{"formula": "lithium hexafluoroantimonate (LiSbF₆)", "sg": "No. 225", "xc": "PET-MAD-S 1.6 (machine-learned potential)", "energy of formation [eV per atom]": -2.7}
{"formula": "Ga2Al2B2Sb5P", "sg": "C2", "xc": "MACE-MPA-0 (machine-learned potential)", "bulk modulus [GPa]": 67}
{"formula": "CrRh₄", "sg": "No. 87", "xc": "WC", "density of states within about 0.2 eV of the Fermi level [states/eV per atom]": 1.121, "spin polarisation near the Fermi level [%]": 16.58, "largest spin moment on one atom [μB]": 1.839}
{"formula": "Ba₂SrNa", "sg": "No. 35", "case": "cell parameters taken from Ba₂SrCa", "xc": "optB88-vdW", "density of states within about 0.2 eV of the Fermi level [states/eV per atom]": 1.101}
{"formula": "Lu₂S₂Te", "sg": "No. 164", "xc": "TASK", "mean electron mass [electron masses]": 0.42}
{"formula": "Sc₂HfNbGe₂", "sg": "No. 115", "xc": "HSE06", "calculated band gap [eV]": 0.0}
{"formula": "ordered Cd₀.₅Zn₀.₅S₀.₇₅Te₀.₂₅", "sg": "No. 160", "case": "(0001) biaxial strain, ε = -2%", "xc": "r²SCAN", "energy relative to the unstrained cell [meV/atom]": 6.431, "mean in-plane stress, positive in tension [GPa]": -2.159}
{"formula": "ordered Sn₀.₄Si₀.₂Ge₀.₄", "sg": "No. 8", "xc": "r²SCAN", "lowest optical phonon at the zone centre (negative if imaginary) [cm⁻¹]": 42.73}
{"formula": "GaSc2Au", "sg": "Fm-3m", "xc": "LDA", "volume [Å³ per atom]": 18}
{"formula": "WAl", "sg": "I41/amd", "xc": "RPA@r2SCAN", "remark": "doubtful: it includes the strain energy of another functional's geometry", "energy relative to the P4/nmm structure [meV/atom]": 69.83}
{"formula": "FeRu₃Pt₈", "sg": "No. 12", "xc": "PBEsol", "remark": "not the ground state", "bulk modulus [GPa]": 287}
{"formula": "Ga6AlN7", "sg": "I-4m2", "xc": "GW (G0W0 from r2SCAN)", "calculated smallest direct gap [eV]": 3.268}
{"formula": "SrAu2GaSn", "sg": "Imm2", "xc": "LDA", "density of states within about 0.2 eV of the Fermi level [states/eV per atom]": 0.454}
{"formula": "MoTaSnSe₆", "sg": "No. 156", "xc": "SCAN+rVV10", "density of states within about 0.2 eV of the Fermi level [states/eV per atom]": 0.365}
{"formula": "BaLaNb₂O₆", "sg": "No. 123", "xc": "MACE-MPA-0 (machine-learned potential)", "lowest optical phonon at the zone centre (negative if imaginary) [cm⁻¹]": -79.31}
{"formula": "HfZrGe2O8", "sg": "I-4m2", "case": "-0.8% biaxial strain in the (100) plane", "xc": "HSE06+BSE", "refractive index at 589 nm with excitons": 2.072}
{"formula": "Rb₂NaLuF₆", "sg": "No. 87", "xc": "PBEsol", "bulk modulus [GPa]": 38}
{"formula": "AlPOTeSe₂", "sg": "No. 1", "xc": "TM", "volume [Å³ per atom]": 25}
{"formula": "ordered W₀.₅Mo₀.₅Ge₀.₅Si₁.₅", "sg": "No. 8", "xc": "r²SCAN", "lattice constant a [Å]": 8.532, "lattice constant b [Å]": 3.237, "lattice constant c [Å]": 6.476, "density [g/cm³]": 8.760, "mean distance to the nearest neighbour [Å]": 2.596, "β of the conventional cell [°]": 112.2}
{"formula": "SrMnSn", "sg": "No. 129", "case": "cell parameters taken from BaMnSn", "xc": "LDA", "net moment [μB per atom]": 0.0}
{"formula": "W2TiSiC4", "sg": "P3m1", "xc": "PET-MAD-S 1.6 (machine-learned potential)", "volume [Å³ per atom]": 12}
{"formula": "LiGeP", "sg": "No. 160", "xc": "r²SCAN", "density [g/cm³]": 3.237, "mean distance to the nearest neighbour [Å]": 2.501, "lattice constant a [Å]": 3.579, "lattice constant c [Å]": 15.33, "mean distance from the Li site to its 14 nearest neighbours [Å]": 3.205}
{"formula": "NaRb₂TeF", "sg": "No. 123", "xc": "SevenNet-l3i5 (machine-learned potential)", "lowest optical phonon at the zone centre (negative if imaginary) [cm⁻¹]": -65.26}
{"formula": "tetragonal CoFe", "xc": "PBEsol+DMFT", "largest lasting moment of a d shell in the paramagnet [μB]": 1.691, "largest instantaneous moment of a d shell [μB]": 2.343, "mass enhancement of the quasiparticles": 3.264}
{"formula": "Ta2VIr3Rh3Zn3", "sg": "Imm2", "xc": "vdW-DF2", "volume [Å³ per atom]": 16}
{"formula": "B3AlN2As2", "sg": "Cm", "xc": "HSE06", "lowest optical phonon at the zone centre (negative if imaginary) [cm⁻¹]": -253.8}
{"formula": "ordered ZnS₀.₂₅Se₀.₇₅", "sg": "No. 121", "case": "+2% strain applied along the [001] axis", "xc": "LDA", "energy relative to the unstrained cell [meV/atom]": 1.442, "uniaxial stress, positive in tension [GPa]": 1.105}
{"formula": "NbVF₆", "sg": "No. 139", "case": "uniaxial strain ∥ [110]: +1%, transverse dimensions constant", "xc": "r²SCAN", "net moment [μB per atom]": 0.0}
{"formula": "Lu3InC2F4", "sg": "Cm", "xc": "r²SCAN", "remark": "doubtful: two programs disagree under PBEsol", "volume [Å³ per atom]": 14}
{"formula": "Ca₂LuWO₆", "sg": "No. 12", "xc": "PET-OMAD-S (machine-learned potential)", "remark": "without LO-TO splitting", "top optical phonon [cm⁻¹]": 752}
{"formula": "vanadium disulfide (VS₂)", "sg": "No. 186", "xc": "rVV10", "volume [Å³ per atom]": 18}
{"formula": "Co₅Ni", "sg": "No. 123", "xc": "r²SCAN", "transverse speed of sound in a polycrystal [km/s]": 3.411, "elastic Debye temperature [K]": 512.7}